Computed values

Compound & Symmetry & System & Theory & Remark & Result \\
\hline
Ba3In2As2P2 & Cm & +1.5% biaxial strain in the (001) plane, other dimensions held & r2SCAN meta-GGA & - & theoretical E$_{g}$ (direct) 0.620 eV \\
C$_{4}$H$_{5}$F$_{2}$NO$_{2}$ & P2$_{1}$/c & under 4.5 GPa & r2SCAN+D3(BJ) & doubtful & harmonic mean of the directional hole effective masses 7.161 m_0 \\